Calculated properties

| compound | case | method | remark | result |
|---|---|---|---|---|
| fluorinated wurtzite ZnO(10-10), with 11.9 F per nm² | top Zn atom (originally bonded to 4 F and 1 O) carrying 1 I (the surface has 1 F fewer), 1.34 nm² cell | r²SCAN+rVV10 | the surface is metastable, as it has a lower form | Bader charge of the Zn atom 1.27 e; outward displacement of the Zn atom 0.07 Å; length of the Zn atom's shortest bond to the surface 1.95 Å; number of the Zn atom's remaining bonds to the surface 3 |
| β-trisilicon tetranitride | As-on-N substitution (As_N), lowest-energy configuration for each charge state | DFT-r2SCAN | not checked against measurements | lowest principal value of the elastic dipole (positive if it expands the crystal) (charge +2, Fermi level at the valence band top) 1.8 eV; middle principal value of the elastic dipole (positive if it expands the crystal) (charge +2, Fermi level at the valence band top) 34.2 eV; highest principal value of the elastic dipole (positive if it expands the crystal) (charge +2, Fermi level at the valence band top) 34.2 eV |
| *CH3CHO → *CH3CO + *H over W(110) | - | r²SCAN+rVV10//rev-vdW-DF2 | not checked against measurements | reaction energy (each species adsorbed separately) -0.77 eV |
| gaseous HfI3⁻ | singlet, anion of: hafnium triiodide | PBE0-D3(BJ)//ωB97X-D3(BJ) | a ground state's spin is unsure | electronic energy of the triplet relative to the singlet 0.00 eV |